optB88-vdW//rev-vdW-DF2 predicts that the reaction Ti(N(CH3)2)(NH2)(Cp)* → Ti(NH2)(Cp)* + N(CH3)2* on N/Ti-terminated TiN(100) (remark: the same calculation in rev-vdW-DF2 missed its lab check) has an activation barrier relative to the adsorbed reactant of 1.52 eV.
r2SCAN on r2SCAN+rVV10 geometries gives a surface O atom (bonded to Si, and to Hf of the adsorbate; 0.3 Å below the adsorbate-free surface's top heavy atom) beside the adsorbed product of the step O-Hf(C5H5)(NMe2)2* → O-Hf(C5H5)(NMeCH2)* + HNMe2 (earlier: HfCp(NMe2)3 binds at O-H and loses NMe2 as HNMe2) on (101) surface of α-cristobalite SiO2 with a single-silanol density of 4.9 nm⁻² (coverage 0.61 per nm²) (remark: the product may have lower forms) a ground-state Bader charge of O of -1.47 e and a Bader charge on core-ionised O, counting the hole's positive charge of -0.83 e.
HSE06 on r2SCAN+rVV10 geometries predicts that non-polar orthorhombic (Pbcn) HfO2 with Al on 3.12% of the cation sites, Sc on 3.12% of the cation sites and compensating vacancies on 1.56% of the O sites (stress-free, one quasi-random Hf30AlScO63 cell) (remark: not checked against measurements) has an energy referenced to the polar Pca21 structure of -3.2 meV per formula unit.
scalar-relativistic LDA predicts that the isolated neutral Ar–Tl diatomic system (lowest electronic state found, relative to the separate atoms) (remark: not checked against measurements; lacks spin-orbit coupling, which matters here) has an energy relative to the separated atoms at R = 1.6 Å of 17.22 eV, an energy relative to the separated atoms at R = 1.8 Å of 8.268 eV, an energy relative to the separated atoms at R = 2 Å of 3.917 eV, an energy relative to the separated atoms at R = 2.2 Å of 1.775 eV, an energy relative to the separated atoms at R = 2.4 Å of 0.726 eV and an energy relative to the separated atoms at R = 2.6 Å of 0.228 eV.
r2SCAN+rVV10 gives a surface Ti atom (bonded to H and 8 Si, and to C of the adsorbate; level with the adsorbate-free surface's top heavy atom) beside reacted Ta(NMe2)5 (split into C8H24N4Ta (on Si and Ti) and C2H6N (on Ti)) on clean C54-TiSi2(001) slab (coverage 0.64 per nm²) (remark: the thin slab distorts; the surface is metastable, as it has a lower form; other products may be lower) a r(Ti-H) of 2.15 Å, a smallest bond length d(Ti–Si) of 2.54 Å, a distance from Ti to its farthest bonded Si neighbor of 2.86 Å and a distance from surface Ti to the bonded C atom of the adsorbate of 2.64 Å.
HSE06 on r2SCAN geometries predicts that a Ga atom (bonded to 4 O at 1.82 to 1.94 Å) in a-InGaZnO4 (low density, 4.75 g/cc) (defect-free, quenched sample 8) (remark: such values missed their lab check; a learned potential made the glass) has a ⁷¹Ga NMR quadrupolar coupling parameter C_Q of -25.8 MHz.
r2SCAN+rVV10 gives the reaction O-[C4H12NSi]* + MoCl5 → O-MoCl4* + [C4H12NSi]Cl at a full inhibitor layer of bis(dimethylamino)dimethylsilane (bound by SiMe2(NMe2)2 + H* → SiC4H12N* + C2H7N; 1.7 per nm²) on a-HfO2 with a surface OH coverage of 6.7 per nm² (1.19 nm² cell) (remark: an unconfirmed saddle; one patch of a glass that a learned potential made; other bonds change too) a QTAIM charge of the reacting O atom at the transition state of -0.98 e, a QTAIM charge of the reacting Si atom at the transition state of 2.97 e, a QTAIM charge of the reacting Mo atom at the transition state of 2.21 e and a QTAIM charge of the reacting Cl atom at the transition state of -0.65 e.
HSE06 predicts that the Al_Hf defect in monoclinic hafnium zirconate (space group Pc) (polar orthorhombic phase, Hf and Zr in alternate (001) planes, charge 0, spin 1/2, about C1 symmetry, nucleus: O with 1 Hf at 2.02 Å and 2 Zr at 2.02 to 2.12 Å, 2.81 Å from the atom with the most spin) (remark: a lower, rearranged state exists) has a ¹⁷O isotropic hyperfine coupling constant of -3.36 MHz, an axial component of the ¹⁷O hyperfine tensor, (A∥ − A_iso)/2 of -2.90 MHz, an e²qQ/h for ¹⁷O of -1.02 MHz, a nuclear quadrupole coupling asymmetry η of 0.75, a spin density integrated over the atom's Voronoi cell of 0.014 electrons and a s-projected spin magnetization within the atom's PAW sphere of 0.001 electrons.
r²SCAN gives the Si_i defect in beta-trisilicon tetranitride (net spin 1 μB at charge -3 and 0 μB at charge -4, in a metastable form at charge -4) (remark: an unsure charge correction; such barriers missed their lab check, and real ones can be far lower) a classical electron capture barrier at charge -3 from the configuration coordinate diagram of 0.14 eV and a Marcus activation energy for electron capture by the defect in charge state -3 of 0.14 eV.
HSE06 gives O-deficient site (V_O) with 2 H added, close to the a-HfO2/a-InGa3Zn2O8 interface (0.1 Å into the amorphous HfO2 from interface 2) (remark: one site in one model; the passivant doesn't stay bonded at the defect; this method missed its lab check) a 67Zn isotropic hyperfine interaction at the main spin-bearing atom, charge state +3 of 479.6 MHz.
ωB97M-V//ωB97X-D3(BJ) gives the gas-phase dissociation AlHCl⁻ → AlH + Cl⁻ (remark: not checked against measurements) a dissociation energy at 0 K of 1.59 eV.
r2SCAN+rVV10 predicts that HF adsorbed on the clean Ti(0001) surface (coverage 0.84 per nm², reacted: split into F (on Ti) and H (on Ti), 1 F-H bond opened) (remark: the slab's magnetism is unchecked; the slab's magnetism is probably much exaggerated) has an adsorption-induced work function change of -0.01 eV and an adsorbate spin magnetic moment from Hirshfeld partitioning (absolute value) of 0.11 Bohr magnetons.
GGA-PBEsol gives ε-Au3In (with the a axis shorter than b) (remark: not checked against measurements) a specific Sharvin conductance, (111) plane of 0.809 ×10¹⁵ S/m² and an orientation-averaged ballistic conductance per unit area of 0.801 ×10¹⁵ S/m².
r2SCAN-D4//ωB97X-D3(BJ) predicts that gaseous FeCpEt(CO)⁻ (doublet, rearranged, anion of: carbonyl(cyclopentadienyl)(ethyl)iron) has a relative electronic energy of the quartet state (doublet = 0) of 0.79 eV.
transition-state theory on optB88-vdW//r2SCAN+rVV10 gives the reaction O-H* + HfCl4 → O-HfCl3* + HCl on hydroxylated monoclinic ZrO2 (-111) surface with a bridging OH density of 4.5 nm⁻² (1.33 nm² cell, gas at 10 Pa) (remark: not checked against measurements; with estimated vibrations) an EA (Arrhenius) for volatile product desorption at 250 °C of 0.50 eV and a lg(k_des/s⁻¹) for gaseous product desorption, T = 250 °C of 10.4.
DD-RSH-CAM predicts that the Br_C defect in 3C-carborundum has a nearest-neighbour Br–Si distance, charge state +3 of 2.32 Å, a magnitude of the Br displacement from its lattice site for defect charge +3 of 0.00 Å, a nearest-neighbour Br–Si distance, charge state +2 of 2.34 Å, a magnitude of the Br displacement from its lattice site for defect charge +2 of 0.01 Å, a nearest-neighbour Br–Si distance, charge state +1 of 2.36 Å and a magnitude of the Br displacement from its lattice site for defect charge +1 of 0.01 Å.
a collision-limit estimate on PBE0-D3(BJ) gives the gas-phase reaction Sn(iPr)(NMe2)3 → Sn(iPr)(NMe2)2 + NMe2 (remark: not checked against measurements) a log10 of an upper bound on the high-pressure rate constant in s⁻¹ at 200 °C of -4.6, a log10 of an upper bound on the high-pressure rate constant in s⁻¹ at 300 °C of -0.2 and a log10 of an upper bound on the high-pressure rate constant in s⁻¹ at 400 °C of 2.9.
HSE06 gives an N vacancy near the interface of SiO2 on polar GaN surfaces (1.3 Å into the GaN from interface 1, the Ga face, (0001), of GaN against SiO2, at a site bonded to 4 Ga, Fermi level at the VBM of GaN, against N2 molecules) (remark: one site in one model; the defect moves or rebonds away from this site; includes a wider rearrangement of the stack; not checked against measurements) a defect formation energy in charge state 0 of 2.98 eV and a defect formation energy in charge state -1 of 6.01 eV.
PBE0-D3(BJ)//ωB97X-D3(BJ) predicts that gaseous MoBr4 (name: molybdenum tetrabromide) (remark: not checked against measurements) has a vertical IP of 8.50 eV, an IE_ad of 8.41 eV, a VEA of 2.14 eV, an EA (adiabatic) of 2.80 eV and an anion vertical electron detachment energy (VEDE) of 3.37 eV.
r2SCAN+rVV10 on rescaled rev-vdW-DF2 geometries gives N migration toward the Al-terminated (110) face of Al3Ta from below (1.4 N atoms/nm², from its most stable site up to 2.15 Å deep to that on the surface) (remark: not checked against measurements; a lower route may have been missed) an overall barrier height excluding zero-point energy of 0.81 eV.
HSE06 on r2SCAN+rVV10 geometries predicts that wurtzite AlN containing 16.7 at.% boron relative to total cations ((0001) film at +2% biaxial strain, one quasi-random Al40B8N48 cell, lowest unconstrained path found for polarization reversal in 48 formula units) (remark: not checked against measurements) has a ferroelectric switching energy barrier of 72.1 meV per formula unit.
RPBE//rev-vdW-DF2 predicts that the reaction CH* → C* + H* on Si-terminated PtSi(011) (axes b < a < c) (remark: the surface itself rearranges) has an activation barrier relative to the adsorbed reactant of 2.21 eV.
r2SCAN on HSE06 geometries gives the Cu_In defect in bixbyite indium sesquioxide (charge -1, spin 1/2, on the In site with 6 O at a mean 2.19 Å, about C2 symmetry, nucleus: Cu with 4 O at 1.99 to 2.17 Å, part of the defect and with the most spin) a spin density integrated over the atom's Voronoi cell of 0.676 electrons.
one-shot HSE06 on r2SCAN+rVV10 orbitals and geometries predicts that an unsupported 10-cation-layer slab model of the rutile (P42/mnm) TiO2 (101) surface (bare) (remark: not checked against measurements; one-shot gaps come out too wide in this compound; the k-mesh can miss a band edge) has an electron affinity referenced to the mean vacuum level of the two surfaces of 3.71 eV and a calculated electronic band gap (counting any surface states) of 3.91 eV.